Simulation summary

## sodium calcium tantalum nitride (NaCa$_{3}$Ta$_{4}$N$_{8}$) (space group R-3m)
v2-sregTM results
density of states within about 0.4 eV of the Fermi energy: 0.298 states/eV per atom

## CsKIn2F6 (space group R3), +2.4% biaxial strain in the (10-10) plane
RS-DDH results
calculated bandgap energy: 5.56 eV